formula & system & functional & mean travel of the anions relative to the cations [Å] & effective charge of an anion over its travel [e] \\
\hline
polar orthorhombic (Pca21) HfO2 with Si on 3.12% of the cation sites and Ti on 3.12% of the cation sites & stress-free, one quasi-random Hf30SiTiO64 cell, uniform polarization reversal with oxygen crossing the cation planes, through Pbcm & r²SCAN+rVV10 & 0.746 & -2.05 \\